DFT results

Eu1 O8 P2 Si1 (P-3) by HSE06 hybrid DFT => theoretical least direct gap 4.42 eV, density 4.41 g/cm³
B2 Be1 C4 (Cm) by r2SCAN meta-GGA => theoretical least direct gap 0.78 eV
Hg1 I3 Rb1 (P-1) by HSE06 hybrid DFT => theoretical least direct gap 3.25 eV
Lu3 P3 S2 Zn2 (R3m) by HSE06 hybrid DFT => theoretical least direct gap 2.33 eV
defect chalcopyrite cadmium gallium telluride (I-4) by r2SCANh => theoretical least direct gap 2.11 eV, theoretical band gap with spin-orbit coupling 1.81 eV, density 5.54 g/cm³, energy above competing phases -17 meV/atom; vs expt.: density = 5.77 g/cm³ (defect chalcopyrite)
Ga1 N1 O1 Zn1 (P3m1) by HSE06 hybrid DFT => theoretical least direct gap 2.67 eV
ordered Cs<sub>0.5</sub>RbNa<sub>0.5</sub>WO<sub>4</sub> (P-3m1) by HSE06 hybrid DFT => theoretical least direct gap 6.59 eV
Ca1 N4 P2 (Ama2) by HSE06 hybrid DFT => theoretical least direct gap 6.03 eV
Ba1 La2 O4 (P6<sub>3</sub>/mmc) by HSE06 hybrid DFT => theoretical least direct gap 4.75 eV
F2 Hg1 O4 Zr2 (C2/m) by r2SCANh => theoretical least direct gap 4.93 eV, density 7.18 g/cm³, energy above competing phases 31 meV/atom
Fe2 Mn3 Se6 (P-3m1) by HSE06 hybrid DFT => theoretical least direct gap 1.14 eV
NaLaW<sub>2</sub>O<sub>8</sub> (sodium lanthanum double tungstate) (I4/m) by HSE06 hybrid DFT => theoretical least direct gap 4.82 eV; vs expt.: NaLaW2O8 (I41/a): optical gap = 4.07 eV (powder, UV absorption spectroscopy)
CsNbSe3 (P63mc) by HSE06 hybrid DFT => theoretical least direct gap 0.62 eV
Bi2 Hg1 Se4 (Cmc2<sub>1</sub>) by HSE06 hybrid DFT => theoretical least direct gap 1.43 eV
Ag2 Na3 O6 Tl1 (C2/m) by HSE06 hybrid DFT => theoretical least direct gap 2.29 eV
Cu1 F4 Mn1 (P2/c) by r2SCAN+U => theoretical least direct gap 1.07 eV
Li1 S6 Sc1 Zr2 (P-31m) by HSE06 hybrid DFT => theoretical least direct gap 2.57 eV
La1 Li1 O2 (I4<sub>1</sub>/amd) by HSE06 hybrid DFT => theoretical least direct gap 4.37 eV
Au1 Li5 O4 (C2/m) by r2SCAN meta-GGA => theoretical least direct gap 2.44 eV
Ba<sub>2</sub>SiS<sub>4</sub> (barium orthothiosilicate) (Ama2) by HSE06 hybrid DFT => theoretical least direct gap 4.30 eV
monoclinic potassium hydrogen carbonate (P2<sub>1</sub>/c) by PBE0 => theoretical least direct gap 7.54 eV, density 2.10 g/cm³, energy above competing phases -68 meV/atom; vs expt.: density = 2.17 g/cm³ (kalicinite)
Pd3 Sb4 Th3 (I-43d) by DFT (PBE) => theoretical least direct gap 0.98 eV
CaSc2O4 (Cmcm) by HSE06 hybrid DFT => theoretical least direct gap 4.69 eV
KBH3 (R-3m) by HSE06 hybrid DFT => theoretical least direct gap 5.55 eV